Calculated properties

PBEsol predicts that perovskite SrHfO$_3$ with 2 K on the Sr site and 1 O vacancy in 8 formula units (unstressed, most stable arrangement identified, Pm space group, pseudo-cubic notation with a ≤ b ≤ c) (remark: not checked against measurements; includes local shifts around the defects) has a mean polar displacement Δ_Hf along a of 0.012 angstrom, a mean Hf polar displacement ⟨u$_b$⟩ of 0.007 angstrom, a polar displacement parallel to c averaged over hafnium sites of 0.000 angstrom and an ionic polarization calculated from formal charges of 2.7 μC cm⁻². PBEsol gives perovskite-type SrHfO$_3$ co-doped on the Sr sublattice with 1 La and 1 Na per 8 formula units (unstressed, most stable arrangement identified, Pm space group, pseudo-cubic notation with a ≤ b ≤ c) (remark: not checked against measurements; includes local shifts around the defects) a mean polar displacement Δ_Hf along a of 0.000 angstrom, a mean Hf polar displacement ⟨u$_b$⟩ of 0.009 angstrom, a polar displacement parallel to c averaged over hafnium sites of 0.021 angstrom and an ionic polarization calculated from formal charges of 5.3 μC cm⁻².